First-principles data

1. GaAl2N3 (P63mc): PBE electron effective mass 0.25 electron masses
2. AlBNAs (P-6m2): PBE+D3 electron effective mass 0.24 electron masses